DFT results

Within r²SCAN, AgAuIn₂Te₈ (P1̄) (remark: doubtful: the cell and its end members may not have kept one structure) is found to have an energy of mixing ΔE_mix (reference states: AuInTe₄ and AgInTe₄, both in space group C2/m) of 0.023 meV/atom.